{"formula": "diamond cubic Si", "sg": "Fd-3m", "case": "Zn on Si's site next to interstitial Fe, charge -1, spin 3/2, about C3v symmetry, nucleus: Si with 4 Si at 2.34 to 2.36 Å, 4.8 Å from the atom with the most spin, mean of 3 alike", "xc": "HSE06", "remark": "the isotropic part lacks core polarization", "isotropic ²⁹Si hyperfine coupling a [MHz]": 2.89, "axial ²⁹Si hyperfine coupling b (A∥ = a + 2b) [MHz]": -0.39}